r2SCAN+rVV10 run on PbInI2Cl (space group #63) finished: formation energy per atom = -0.84 eV per atom
r2SCAN+U run on Gd4Mo4O11 (space group #55) finished: maximum spin moment within an atomic sphere = 6.86 Bohr magnetons, average spin splitting in the highest 1 eV of occupied states = 0.003 eV, average spin splitting in the lowest 1 eV of unoccupied states = 0.003 eV, energy of the most stable non-altermagnetic spin configuration with respect to the most stable altermagnetic one = 0.7 meV per magnetic atom
r2SCAN+U run on Ni5CrO4(BO3)2 (space group #26) finished: local magnetic moment on Cr = 2.42 Bohr magnetons
DFT (r2SCAN) run on Ba3InAlGe2 (space group #44) finished: Al 3p orbital occupancy per atom = 2.5, EF-referenced center of mass of the occupied Al 3p partial DOS = -2.57 eV, Ge 4s orbital occupancy per atom = 1.5, EF-referenced center of mass of the occupied Ge 4s partial DOS = -8.03 eV, Ge 4p orbital occupancy per atom = 3.7, EF-referenced center of mass of the occupied Ge 4p partial DOS = -1.73 eV
DFT (r2SCAN) run on NbNi12Zn3 (space group P4/mmm) finished: bulk modulus = 202 GPa
r2SCAN+rVV10 shifted to the HSE06 gap run on Ba3TbInS6 (space group #167) finished: RI (long-wavelength limit) = 2.33, ε∞ = 5.43, index of refraction n for 589 nm light = 2.45, birefringence in the long-wavelength limit = 0.086, Δn(589 nm) = 0.113, Abbe number = 15
r2SCAN+U+rVV10 run on Cs3W2NCl10 (space group #139) finished: electron effective mass = 2.40 m0
DFT (r2SCAN) run on CaSc3Pd4 (space group #166) finished: Ca-3d N(EF) per eV per Ca atom = 0.31, Sc-3d N(EF) per eV per Sc atom = 0.70, Pd-4d N(EF) per eV per Pd atom = 0.14